Simulation summary

Formula, Space group, Case, Method, Remark, Mean electron effective mass [m_e], expt.
triclinic Al2GaInS5O, "P1, no. 1", "(001) biaxial strain, ε = -3%", r²SCAN, doubtful, 0.59, -
cubic perovskite cesium magnesium fluoride, -, -, GGA-PBEsol, -, 0.43, -
TiZrSeS3O2, -, "two-dimensional crystal, in-plane εxx = εyy = +2%", DFT-LDA, doubtful, 0.64, -
triclinic Zn2CdSnO4, "P1, no. 1", -, GGA-PBE, doubtful, 0.64, -
rock-salt silver bromide, -, -, revPBE+D3(BJ), -, 0.21, electron mass = 0.29 m_e (weighted average over directions)
orthorhombic ScSbSe3, "Pnma, no. 62", -, PBEsol+D3(BJ)-ATM, -, 0.33, -
monoclinic PtHfS4, "P2/m, no. 10", -, PBE+D3(BJ), -, 0.44, -
orthorhombic WBiLiO6, "Imma, no. 74", -, r²SCAN, -, 0.76, -
GeSi2, Cm, -, GGA-PBE, doubtful, 0.29, -
orthorhombic HfP2S6, "Fdd2, no. 43", "(001) biaxial strain, ε = +0.5%", r²SCAN, doubtful, 1.80, -
orthorhombic InBr (indium(I) bromide), "Cmcm, no. 63", -, GLLB-SC, -, 0.26, -
tetragonal SnHf3S8, "I-42m, no. 121", -, GGA-PBEsol, -, 0.54, -